{"compound": "orthorhombic Ruddlesden–Popper Ni3La4O10", "space_group": "Cmce, No. 64", "method": "DFT (PBE)", "Ni spin moment [μB]": 0.97}
{"compound": "L21 GaVNi2", "method": "r2SCAN+rVV10", "Ni spin moment [μB]": 0.00, "V spin moment [μB]": 0.00}
{"compound": "MnCoNiLi3O6", "space_group": "C2, No. 5", "method": "revPBE", "Ni spin moment [μB]": 1.50, "Mn spin moment [μB]": 2.48}
{"compound": "NiLaO2", "space_group": "P4/mmm, No. 123", "method": "B3LYP", "Ni spin moment [μB]": 0.95}